Relaxed structures from a DFT study of these cases:
- Se on Si's site with added H near the interface of SiO2 on Si(001)
- Se on Si's site near the interface of SiO2 on Si(001)

They can include metastable forms and reference structures, such as a clean host or a free molecule. Learned potentials proposed many of the starting structures, and made any amorphous part.

A periodic cell (H6O86SeSi165), relaxed in r2SCAN:
258
Lattice="12.1738 0 0 0 12.1738 0 -0.3008 0.1299 29.8115" pbc="T T T"
O 5.97 6.076 0.095
Si 9.358 11.252 0.113
O 3.806 1.397 0.204
Si 2.458 8.956 0.396
Si 2.256 0.93 0.531
O 10.416 10.088 0.473
Si 4.481 5.558 0.629
Si 11.726 7.679 0.626
Si 7.113 10.572 0.625
Si 5.284 1.932 0.688
Si 11.905 3.915 0.721
Si 7.459 6.621 0.662
Si 9.557 3.288 0.883
O 9.883 0.303 1.017
Si 2.32 10.989 1.672
Si 3.517 7.347 1.815
Si 6.111 0.089 1.914
Si 1.112 2.442 1.94
Si 7.203 8.594 1.925
Si 10.907 9.434 1.918
Si 8.412 4.971 2.026
Si 12.101 5.871 1.977
Si 4.819 3.744 2.064
Si 9.661 1.402 2.213
Si 4.171 11.571 3.136
Si 5.323 8.017 3.231
Si 0.513 10.426 3.156
Si 2.915 3.15 3.306
Si 1.764 6.648 3.251
Si 9.038 9.101 3.325
Si 7.8 0.7 3.425
Si 11.579 1.793 3.443
Si 6.642 4.292 3.402
Si 10.245 5.562 3.378
Si 1.124 8.558 4.534
Si 3.543 1.232 4.553
Si 5.99 6.189 4.632
Si 4.75 9.815 4.617
Si 10.871 3.688 4.689
Si 2.363 4.927 4.716
Si 8.44 10.973 4.661
Si 12.124 12.12 4.714
Si 7.202 2.492 4.782
Si 9.649 7.351 4.752
Si 1.778 0.622 6.009
Si 5.328 1.847 6.013
Si 0.518 4.315 6.039
Si 4.201 5.539 6.031
Si 11.52 7.981 6.008
Si 2.929 9.168 5.962
Si 6.59 10.382 6
Si 10.259 11.572 6.039
Si 9.059 3.083 6.076
Si 7.796 6.746 6.051
Si 5.984 0.034 7.369
Si 9.67 1.243 7.397
Si 1.142 2.467 7.363
Si 4.776 3.69 7.376
Si 8.418 4.915 7.409
Si 12.095 6.145 7.38
Si 3.568 7.366 7.368
Si 7.197 8.573 7.396
Si 10.874 9.767 7.405
Si 2.358 10.979 7.368
Si 7.82 0.65 8.726
Si 11.498 1.875 8.745
Si 2.959 3.087 8.733
Si 10.263 5.535 8.738
Si 1.751 6.734 8.73
Si 0.525 10.416 8.738
Si 4.17 11.587 8.736
Si 6.593 4.281 8.763
Si 5.387 7.95 8.762
Si 9.033 9.163 8.756
Si -0.071 0.067 10.114
Si 3.57 1.259 10.087
Si 7.235 2.465 10.114
Si 10.889 3.718 10.107
Si 2.373 4.913 10.099
Si 5.986 6.111 10.139
Si 9.613 7.318 10.114
Si 1.118 8.564 10.058
Si 4.791 9.781 10.106
Si 8.428 11.009 10.094
Si 5.398 1.846 11.448
Si 11.453 7.987 11.409
Si 2.926 9.18 11.412
Si 10.249 11.657 11.444
Si 1.752 0.689 11.47
Si 9.064 3.111 11.469
Si 0.574 4.298 11.465
Si 4.165 5.486 11.521
Si 7.816 6.682 11.52
Si 6.606 10.409 11.464
Si -0.124 6.146 12.724
Si 9.682 1.315 12.833
Si 4.822 3.636 12.848
Si 3.581 7.399 12.786
Si 7.163 8.548 12.787
Si 10.805 9.797 12.752
Si 2.352 10.992 12.756
Si 5.998 12.222 12.842
Si 1.196 2.511 12.881
Si 8.461 4.864 12.931
Si 0.49 10.38 14.041
Si 8.975 9.207 14.116
Si 4.161 11.507 14.145
Si 7.836 0.752 14.178
Si 11.509 1.924 14.209
Si 3.08 2.954 14.248
Si 10.379 5.506 14.22
Se 1.719 6.675 14.237
Si 5.37 7.951 14.208
Si 6.597 4.211 14.292
Si 9.709 7.41 15.42
Si -0.085 12.176 15.425
Si 5.979 6.133 15.504
Si 1.057 8.63 15.499
Si 8.384 11.069 15.451
Si 3.605 1.095 15.613
Si 4.819 9.768 15.569
Si 11.022 3.724 15.671
Si 7.174 2.392 15.776
Si 2.984 3.895 16.351
Si 7.948 6.586 16.654
Si 10.311 11.414 16.726
Si 1.805 0.098 16.805
Si 11.265 8.422 16.845
Si 2.875 9.325 16.8
Si 6.466 10.95 16.81
Si 8.948 3.559 16.893
Si 5.521 1.068 17.016
Si 0.811 4.182 17.068
O 8.362 5.077 17.132
Si 4.511 5.473 17.195
O 10.799 9.928 17.235
O 2.285 10.77 17.285
O 0.591 5.72 17.6
H 10.072 0.097 17.918
O 7.82 7.613 17.918
H 5.44 4.645 18.031
O 3.063 8.36 18.12
O 1.3 0.743 18.211
O 6.936 10.172 18.194
O 11.427 7.765 18.323
O 9.273 3.094 18.433
O 0.769 3.296 18.464
Si 4.176 7.293 18.672
Si 11.845 6.286 18.807
Si 7.035 8.684 18.834
O 10.52 5.386 18.968
O 5.523 8.147 19.003
Si 1.528 2.036 19.146
Si 4.563 1.37 19.221
O 3.139 2.191 19.338
Si 9.742 4.123 19.607
O 4.318 12.024 19.798
O 5.597 2.15 20.202
O 0.506 6.357 20.168
O 3.731 6.734 20.157
O 7.849 8.794 20.222
O 8.47 4.688 20.413
O 0.776 1.805 20.562
O 10.762 3.348 20.557
H 2.139 10.989 20.596
O 6.103 5.744 20.791
O 7.983 1.449 21.058
Si 3.47 11.382 21.051
O 10.565 0.817 21.198
H 2.453 7.961 21.161
O 8.691 11.126 21.159
Si 11.527 2.124 21.253
Si 4.728 6.351 21.398
Si 6.55 2.042 21.502
Si 7.318 4.945 21.498
Si 8.123 9.67 21.556
Si 9.07 0.423 21.677
Si 0.572 6.935 21.671
O 4.225 10.091 21.672
O 1.763 8.013 21.831
O 11.349 7.65 22.041
O 6.775 3.534 22.087
O 3.36 0.341 22.206
O 5.066 7.686 22.232
O 4.029 5.22 22.312
O 6.729 9.789 22.35
O 9.208 9.006 22.528
O 5.868 1.101 22.644
O 0.763 5.649 22.638
Si 5.232 9.248 22.602
O 7.813 5.853 22.748
O 11.772 2.602 22.779
Si 4.339 1.137 23.209
O 3.884 2.68 23.178
O 9.976 4.548 23.212
Si 10.42 8.22 23.22
O 8.968 0.553 23.291
Si 3.879 4.229 23.582
Si 10.998 3.492 23.885
Si 8.973 5.644 23.856
O 9.784 7.015 24.108
Si 1.069 5.299 24.177
O 11.304 9.144 24.223
O 4.96 9.43 24.198
O 2.462 4.516 24.29
O 11.257 0.224 24.467
Si 9.814 0.936 24.606
O 4.241 0.448 24.68
O 5.047 4.506 24.679
O 10.081 2.519 24.791
O -0.087 4.313 24.756
O 1.678 12.002 24.947
O 1.123 6.668 25.019
O 4.794 7.047 25.138
O 8.382 5.116 25.257
Si 5.421 8.504 25.45
O 7.05 8.49 25.594
Si 0.201 12.158 25.597
Si 3.07 12.276 25.745
Si 11.175 9.377 25.83
O 9.031 0.445 25.906
Si 4.942 5.612 25.858
O 9.578 9.431 26.077
O -0.248 10.749 26.3
Si 1.106 7.374 26.47
O 2.251 8.518 26.494
O 0.297 1.319 26.555
O 11.853 8.134 26.639
Si 8.065 9.259 26.605
O 2.895 1.394 26.719
Si 7.746 5.065 26.733
O 3.29 11.004 26.713
O 3.673 5.24 26.768
O 6.277 5.736 26.751
O 7.439 10.739 26.822
O 4.809 8.976 26.879
O 7.457 3.539 27.168
Si 3.311 9.48 27.244
Si 8.252 12.087 27.191
Si 1.543 1.927 27.445
O 1.738 3.547 27.61
O 1.376 6.204 27.58
O 7.241 1.023 27.772
Si 2.467 5.003 27.805
O 8.729 5.859 27.756
O 8.171 8.459 28.005
Si 7.271 2.514 28.395
O 9.31 11.73 28.36
Si 8.736 7.143 28.779
O 3.009 9.39 28.835
O 1.259 1.21 28.874
H -0.168 4.288 29.125
O 5.879 2.63 29.233
H 6.028 10.484 29.193
O 8.548 2.792 29.342
O 3.147 5.157 29.272
O 10.263 7.417 29.317
O 0.663 8.461 29.808

A periodic cell (H6O86SeSi165, charge +2), relaxed in r2SCAN:
258
Lattice="12.1738 0 0 0 12.1738 0 -0.3008 0.1299 29.8115" pbc="T T T"
O 0.981 8.319 0
O 5.985 6.064 0.102
Si 9.375 11.241 0.104
O 3.822 1.382 0.213
Si 2.476 8.941 0.393
Si 2.272 0.918 0.529
O 10.427 10.072 0.469
Si 4.496 5.545 0.631
Si 11.743 7.667 0.623
Si 7.128 10.559 0.618
Si 5.302 1.917 0.687
Si 11.919 3.902 0.719
Si 7.474 6.61 0.662
Si 9.572 3.273 0.878
O 9.899 0.282 1.024
Si 2.336 10.976 1.669
Si 3.532 7.334 1.817
Si 6.127 0.073 1.913
Si 1.126 2.429 1.94
Si 7.217 8.583 1.923
Si 10.92 9.422 1.913
Si 8.427 4.955 2.025
Si 12.116 5.859 1.975
Si 4.835 3.73 2.064
Si 9.675 1.387 2.21
Si 0.527 10.414 3.15
Si 4.187 11.556 3.133
Si 1.778 6.635 3.249
Si 5.338 8.005 3.23
Si 2.93 3.136 3.304
Si 9.051 9.09 3.322
Si 7.815 0.685 3.424
Si 11.594 1.781 3.442
Si 6.656 4.278 3.402
Si 10.259 5.549 3.375
Si 3.557 1.216 4.549
Si 1.136 8.546 4.528
Si 6.005 6.176 4.63
Si 4.765 9.801 4.617
Si 10.886 3.677 4.684
Si 2.377 4.913 4.712
Si 9.663 7.339 4.747
Si 8.454 10.96 4.66
Si -0.037 12.105 4.711
Si 7.215 2.476 4.781
Si 1.791 0.607 6.004
Si 5.34 1.828 6.011
Si 0.532 4.303 6.034
Si 4.215 5.525 6.025
Si 7.811 6.734 6.048
Si 11.533 7.971 6.004
Si 2.94 9.155 5.957
Si 6.606 10.367 6.002
Si 10.272 11.558 6.037
Si 9.074 3.07 6.07
Si 9.679 1.23 7.391
Si 1.153 2.452 7.354
Si 4.789 3.675 7.369
Si 8.437 4.903 7.402
Si -0.065 6.134 7.373
Si 3.58 7.354 7.36
Si 7.217 8.557 7.399
Si 10.886 9.754 7.405
Si 2.368 10.964 7.366
Si 5.996 12.19 7.372
Si 7.832 0.638 8.724
Si 11.509 1.857 8.735
Si 2.97 3.069 8.722
Si 6.609 4.266 8.75
Si 10.281 5.522 8.734
Si 1.764 6.726 8.725
Si 0.536 10.402 8.739
Si 4.176 11.571 8.74
Si 5.396 7.939 8.754
Si 9.052 9.15 8.765
Si -0.07 0.052 10.111
Si 3.574 1.246 10.084
Si 7.245 2.457 10.107
Si 10.896 3.696 10.096
Si 2.384 4.899 10.082
Si 6.007 6.101 10.118
Si 9.635 7.296 10.122
Si 1.131 8.55 10.062
Si 4.806 9.763 10.109
Si 8.44 11 10.095
Si 5.406 1.837 11.438
Si 11.48 7.971 11.432
Si 2.931 9.17 11.423
Si 10.26 11.638 11.449
Si 1.754 0.663 11.467
Si 9.074 3.098 11.464
Si 0.601 4.25 11.453
Si 4.185 5.453 11.498
Si 7.823 6.679 11.511
Si 6.617 10.405 11.464
Si 12.018 6.067 12.711
Si 6.009 0.056 12.837
Si 9.683 1.299 12.829
Si 3.67 7.385 12.753
Si 7.195 8.554 12.781
Si 10.809 9.779 12.77
Si 2.349 10.982 12.776
Si 1.184 2.468 12.897
Si 4.842 3.626 12.853
Si 8.454 4.859 12.91
Si 8.982 9.206 14.139
Si 0.492 10.35 14.059
Si 4.154 11.57 14.144
Si 7.838 0.753 14.177
Si 11.498 1.898 14.223
Si 10.348 5.502 14.226
Si 5.401 7.992 14.209
Si 3.068 2.984 14.259
Si 6.604 4.213 14.293
Se 1.739 6.69 14.268
Si 9.71 7.404 15.446
Si -0.097 12.154 15.443
Si 5.997 6.15 15.492
Si 8.374 11.074 15.459
Si 1.029 8.652 15.615
Si 4.801 9.811 15.572
Si 3.604 1.101 15.668
Si 10.924 3.7 15.665
Si 2.555 4.777 15.697
Si 7.166 2.388 15.777
Si 7.945 6.592 16.683
Si 10.281 11.443 16.748
Si 1.776 0.104 16.831
Si 2.888 9.348 16.849
Si 6.462 10.945 16.822
Si 8.892 3.556 16.933
Si 11.205 8.442 16.929
Si 5.553 1.061 17.04
Si 0.649 4.324 16.981
Si 4.345 5.598 17.039
O 8.298 5.07 17.159
O 10.746 9.957 17.267
O 2.284 10.791 17.312
O 0.437 5.801 17.625
H 4.773 4.314 17.676
H 10.05 0.153 17.92
O 7.849 7.646 17.913
O 1.273 0.756 18.229
O 1.047 3.338 18.208
O 3.068 8.402 18.173
O 6.899 10.17 18.207
O 11.349 7.84 18.426
O 9.26 3.109 18.457
Si 4.149 7.294 18.704
Si 7.034 8.682 18.849
Si 11.752 6.352 18.897
O 10.43 5.45 19.016
O 5.536 8.088 18.962
Si 1.592 2.084 19.085
Si 4.615 1.35 19.243
O 3.204 2.195 19.243
Si 9.695 4.149 19.643
O 4.322 12.011 19.796
O 3.734 6.637 20.119
O 5.63 2.134 20.221
O 0.489 6.386 20.203
O 7.849 8.796 20.225
O 8.414 4.66 20.444
O 0.8 1.972 20.481
O 10.785 3.407 20.53
H 2.143 11.003 20.608
O 6.063 5.696 20.821
O 10.603 0.856 21.138
O 8.013 1.453 21.064
O 8.736 11.127 21.117
Si 3.48 11.39 21.069
Si 11.546 2.179 21.226
Si 4.69 6.336 21.414
Si 6.578 2.021 21.537
Si 7.279 4.927 21.55
Si 9.12 0.424 21.65
H 1.923 8.725 21.603
Si 8.133 9.691 21.553
Si 0.575 6.915 21.735
O 4.192 10.081 21.688
O 11.355 7.675 22.035
O 1.86 7.856 22.003
O 6.77 3.506 22.141
O 3.369 0.36 22.2
O 5.081 7.694 22.18
O 6.718 9.831 22.307
O 3.989 5.233 22.354
O 9.204 9.018 22.532
O 5.883 1.06 22.648
Si 5.241 9.244 22.594
O 0.748 5.613 22.664
O 11.781 2.621 22.757
O 7.796 5.85 22.774
Si 4.357 1.131 23.224
O 3.918 2.676 23.172
O 9.972 4.546 23.204
Si 10.418 8.231 23.226
O 9.025 0.515 23.261
Si 3.873 4.217 23.609
Si 10.99 3.486 23.881
Si 8.975 5.641 23.866
O 9.789 7.014 24.095
Si 1.065 5.265 24.21
O 11.312 9.147 24.223
O 4.986 9.415 24.188
O 2.446 4.459 24.314
O 11.292 0.221 24.461
Si 9.838 0.909 24.595
O 4.254 0.432 24.683
O 5.044 4.491 24.698
O 10.072 2.498 24.763
O -0.106 4.292 24.775
O 1.133 6.639 25.037
O 1.699 11.986 24.954
O 4.82 7.034 25.122
O 8.401 5.112 25.269
Si 5.443 8.489 25.446
O 7.071 8.479 25.589
Si 0.223 12.151 25.604
Si 11.188 9.373 25.836
Si 3.088 12.263 25.759
O 9.045 0.411 25.884
Si 4.954 5.61 25.868
O 9.591 9.42 26.079
O -0.237 10.745 26.305
Si 1.118 7.363 26.481
O 2.265 8.505 26.494
O 0.317 1.315 26.556
O 11.866 8.127 26.638
Si 8.079 9.247 26.609
O 2.914 1.384 26.726
Si 7.757 5.058 26.743
O 3.311 10.99 26.724
O 3.679 5.26 26.775
O 6.29 5.733 26.758
O 7.45 10.725 26.828
O 4.825 8.959 26.872
O 7.466 3.531 27.17
Si 3.329 9.463 27.244
Si 8.269 12.074 27.182
Si 1.561 1.924 27.446
O 1.755 3.543 27.61
O 1.382 6.201 27.602
O 7.261 1.014 27.758
Si 2.477 5.001 27.813
O 8.743 5.843 27.768
O 8.184 8.447 28.008
Si 7.287 2.499 28.39
O 9.328 11.725 28.355
Si 8.752 7.132 28.78
O 3.031 9.368 28.837
O 1.274 1.208 28.877
H -0.148 4.274 29.125
O 5.898 2.61 29.236
H 6.032 10.469 29.193
O 8.563 2.776 29.341
O 3.16 5.143 29.281
O 10.28 7.404 29.32

A periodic cell (H6O86SeSi165, charge +1, net moment 1 μB), relaxed in r2SCAN:
258
Lattice="12.1738 0 0 0 12.1738 0 -0.3008 0.1299 29.8115" pbc="T T T"
O 5.975 6.072 0.098
Si 9.364 11.248 0.107
O 3.811 1.393 0.206
Si 2.465 8.949 0.393
Si 2.261 0.926 0.528
O 10.419 10.083 0.471
Si 4.487 5.552 0.63
Si 11.732 7.675 0.624
Si 7.118 10.567 0.622
Si 5.29 1.927 0.686
Si 11.91 3.912 0.719
Si 7.464 6.618 0.662
Si 9.562 3.283 0.88
O 9.889 0.296 1.017
Si 2.326 10.984 1.668
Si 3.523 7.342 1.815
Si 6.117 0.084 1.912
Si 1.117 2.439 1.938
Si 7.208 8.591 1.924
Si 10.911 9.431 1.915
Si 8.418 4.966 2.026
Si 12.107 5.868 1.976
Si 4.826 3.739 2.063
Si 9.666 1.397 2.209
Si 4.175 11.567 3.132
Si 1.769 6.645 3.249
Si 5.329 8.014 3.23
Si 0.518 10.423 3.151
Si 2.921 3.147 3.303
Si 9.043 9.098 3.323
Si 7.806 0.695 3.423
Si 11.585 1.791 3.44
Si 6.648 4.288 3.401
Si 10.251 5.559 3.377
Si 3.549 1.228 4.548
Si 1.129 8.555 4.53
Si 5.998 6.185 4.631
Si 4.754 9.812 4.614
Si 10.878 3.686 4.686
Si 2.369 4.924 4.713
Si 8.444 10.97 4.659
Si -0.045 12.117 4.71
Si 7.209 2.487 4.78
Si 9.655 7.349 4.751
Si 1.784 0.62 6.002
Si 5.333 1.843 6.008
Si 0.524 4.313 6.035
Si 4.207 5.536 6.027
Si 11.526 7.981 6.007
Si 2.933 9.165 5.959
Si 6.593 10.379 5.997
Si 10.264 11.57 6.035
Si 9.066 3.08 6.073
Si 7.804 6.742 6.05
Si 5.989 0.032 7.365
Si 9.675 1.24 7.394
Si 1.149 2.464 7.356
Si 4.783 3.687 7.371
Si 8.429 4.911 7.409
Si -0.072 6.143 7.377
Si 3.572 7.363 7.364
Si 7.2 8.569 7.393
Si 10.879 9.768 7.402
Si 2.363 10.979 7.364
Si 7.824 0.649 8.723
Si 11.505 1.872 8.738
Si 2.965 3.084 8.725
Si 10.274 5.532 8.739
Si 1.757 6.734 8.728
Si 9.035 9.164 8.749
Si 0.531 10.419 8.735
Si 4.175 11.587 8.733
Si 6.6 4.278 8.758
Si 5.389 7.945 8.76
Si -0.067 0.07 10.114
Si 3.575 1.26 10.083
Si 7.243 2.466 10.111
Si 10.905 3.71 10.107
Si 2.379 4.908 10.092
Si 5.988 6.104 10.136
Si 9.613 7.319 10.104
Si 1.121 8.565 10.053
Si 4.796 9.781 10.1
Si 8.433 11.009 10.09
Si 5.406 1.845 11.443
Si 11.451 7.993 11.398
Si 2.931 9.18 11.406
Si 10.254 11.655 11.441
Si 1.758 0.69 11.472
Si 9.076 3.108 11.464
Si 0.596 4.285 11.473
Si 4.166 5.468 11.524
Si 7.818 6.683 11.51
Si 6.614 10.403 11.459
Si 12.038 6.143 12.698
Si 9.69 1.312 12.831
Si 3.592 7.397 12.773
Si 7.172 8.546 12.785
Si 10.803 9.797 12.753
Si 2.346 10.99 12.757
Si 6.014 12.225 12.833
Si 1.206 2.497 12.913
Si 4.835 3.624 12.867
Si 8.467 4.867 12.913
Si 0.482 10.392 14.043
Si 8.976 9.209 14.12
Si 4.173 11.504 14.127
Si 7.845 0.753 14.175
Si 11.509 1.923 14.222
Si 10.373 5.522 14.206
Se 1.695 6.727 14.208
Si 5.375 7.952 14.205
Si 3.106 2.92 14.302
Si 6.617 4.208 14.289
Si 9.716 7.415 15.428
Si -0.088 12.179 15.44
Si 6.002 6.129 15.498
Si 1.036 8.656 15.516
Si 8.382 11.07 15.451
Si 3.629 1.022 15.638
Si 4.815 9.77 15.571
Si 10.983 3.736 15.656
Si 7.188 2.391 15.778
Si 2.751 4.473 15.966
Si 7.959 6.594 16.663
Si 10.297 11.433 16.735
Si 2.875 9.302 16.803
Si 6.469 10.935 16.814
Si 1.796 12.236 16.83
Si 8.941 3.569 16.914
Si 11.248 8.441 16.873
Si 5.559 1.051 17.028
Si 0.727 4.251 17.039
O 8.347 5.082 17.15
Si 4.503 5.465 17.16
O 10.777 9.948 17.245
O 2.28 10.739 17.31
O 0.517 5.752 17.642
H 10.054 0.125 17.918
H 5.245 4.41 17.915
O 7.835 7.629 17.913
O 3.063 8.312 18.099
O 1.305 0.712 18.236
O 6.918 10.168 18.203
O 0.87 3.279 18.346
O 9.302 3.118 18.443
O 11.405 7.816 18.363
Si 4.171 7.255 18.68
Si 7.029 8.677 18.839
Si 11.812 6.342 18.87
O 10.486 5.447 19.041
O 5.521 8.113 18.967
Si 1.56 2.036 19.119
Si 4.592 1.359 19.223
O 3.175 2.201 19.249
Si 9.737 4.144 19.637
O 4.308 12.02 19.793
O 3.738 6.656 20.126
O 5.605 2.139 20.214
O 0.528 6.43 20.194
O 7.838 8.786 20.225
O 8.446 4.656 20.436
O 0.802 1.865 20.536
O 10.796 3.377 20.547
H 2.137 10.991 20.604
O 6.082 5.707 20.809
O 7.991 1.437 21.054
O 8.72 11.117 21.133
Si 3.474 11.387 21.059
O 10.583 0.834 21.163
Si 11.544 2.143 21.244
Si 4.703 6.336 21.402
Si 6.561 2.024 21.519
Si 7.298 4.926 21.526
H 2.052 8.631 21.492
Si 8.122 9.675 21.552
Si 9.094 0.416 21.658
Si 0.586 6.928 21.729
O 4.192 10.075 21.674
O 11.359 7.678 22.033
O 1.864 7.867 22.04
O 6.773 3.509 22.118
O 3.361 0.346 22.203
O 5.084 7.686 22.192
O 4.01 5.223 22.338
O 6.714 9.821 22.319
O 9.194 9.001 22.531
O 5.871 1.071 22.644
Si 5.233 9.24 22.589
O 0.733 5.62 22.66
O 11.778 2.597 22.775
O 7.806 5.843 22.762
Si 4.345 1.13 23.218
O 3.899 2.674 23.175
O 9.975 4.536 23.209
Si 10.417 8.225 23.22
O 8.994 0.528 23.27
Si 3.873 4.219 23.598
Si 10.991 3.477 23.887
Si 8.978 5.636 23.861
O 9.795 7.006 24.095
Si 1.059 5.271 24.201
O 11.299 9.148 24.223
O 4.968 9.416 24.184
O 2.449 4.48 24.302
O 11.269 0.215 24.465
Si 9.819 0.914 24.599
O 4.243 0.434 24.681
O 5.04 4.49 24.694
O 10.069 2.5 24.778
O -0.1 4.287 24.775
O 1.683 11.991 24.949
O 1.118 6.643 25.034
O 4.808 7.035 25.123
O 8.395 5.114 25.265
Si 5.428 8.492 25.441
O 7.056 8.485 25.587
Si 0.207 12.152 25.602
Si 11.175 9.374 25.834
Si 3.073 12.266 25.752
O 9.026 0.418 25.89
Si 4.946 5.609 25.863
O 9.579 9.425 26.079
O -0.247 10.745 26.305
Si 1.105 7.365 26.478
O 2.251 8.508 26.491
O 0.303 1.316 26.554
O 11.852 8.128 26.638
Si 8.065 9.251 26.607
O 2.9 1.387 26.72
Si 7.751 5.06 26.738
O 3.294 10.993 26.717
O 3.672 5.256 26.772
O 6.282 5.733 26.753
O 7.436 10.729 26.829
O 4.81 8.963 26.867
O 7.459 3.533 27.166
Si 3.314 9.467 27.241
Si 8.254 12.077 27.186
Si 1.548 1.925 27.444
O 1.745 3.545 27.607
O 1.374 6.202 27.596
O 7.248 1.018 27.765
Si 2.469 5.003 27.81
O 8.734 5.848 27.764
O 8.171 8.448 28.004
Si 7.276 2.507 28.392
O 9.316 11.727 28.355
Si 8.741 7.137 28.78
O 3.017 9.375 28.833
O 1.264 1.21 28.874
H -0.161 4.285 29.123
O 5.885 2.621 29.232
H 6.028 10.478 29.193
O 8.552 2.787 29.34
O 3.152 5.148 29.277
O 10.268 7.413 29.318
O 0.668 8.456 29.808
